Calculations on Ta(CH<sub>3</sub>)<sub>2</sub>(NH) on N-terminated ε-TaN(10-11) with rev-vdW-DF2 yield a shortest adsorbate-to-substrate Ta–N bond distance of 2.12 Å, a shortest bond between an Ta atom of the adsorbate and an Ta atom of the surface of 2.77 Å, a shortest adsorbate-to-substrate C–Ta bond distance of 2.45 Å, a shortest adsorbate-to-substrate H–Ta bond distance of 2.13 Å, a shortest adsorbate-to-substrate N–Ta bond distance of 2.16 Å and a longest Ta-C bond length in the adsorbate of 2.22 Å.